DFT results

The reaction H(g) → H(surface) on H-covered Ge(100) at 7.8 H atoms/nm², starting from the clean p(2×2) buckled-dimer surface (surface area of 1.28 nm² per cell) was studied in HSE06//r²SCAN+rVV10 (remark: r2SCAN+rVV10 missed its lab check on metals; a rebuilt layer, which a real surface needn't reach), where its mean reaction energy between zero coverage and this coverage equals -2.78 eV.
Within rev-vdW-DF2//r²SCAN+rVV10, the reaction OH(surface) + HBr(g) → Br(surface) + H2O(g) on hydroxylated β-Ga2O3(010) (initially 5.8 terminal and 5.8 bridging OH/nm²) with 11.6 OH/nm² replaced by Br (surface area of 1.37 nm² per cell) (remark: not checked against measurements; a rebuilt layer, which a real surface needn't reach) is found to have a mean reaction energy between zero coverage and this coverage of -0.10 eV and an avg. reaction energy, initial coverage 8.7 nm⁻², final coverage as stated of 0.30 eV.
The reaction HCl(g) → Cl(surface) + 1/2 H2(g) on RuAl (110) surface, bare before adsorption, with 16.0 × 10¹⁴ Cl atoms/cm² adsorbed (surface area of 1.00 nm² per cell) was studied in RPBE//r²SCAN+rVV10 (remark: r2SCAN+rVV10 missed its lab check; a rebuilt layer, which a real surface needn't reach; r2SCAN+rVV10's magnetism here may be an artefact), where its mean reaction energy between zero coverage and this coverage equals -0.40 eV.
The reaction HF(g) → HF(surface, split or whole) on MgO(100) slab with 11.4 HF per nm² adsorbed on its originally bare surface (surface area of 1.41 nm² per cell) was studied in HSE06//r²SCAN+rVV10 (remark: not checked against measurements; a rebuilt layer, which a real surface needn't reach), where its mean reaction energy between zero coverage and this coverage equals -1.56 eV and its avg. reaction energy, initial coverage 8.5 nm⁻², final coverage as stated equals -1.21 eV.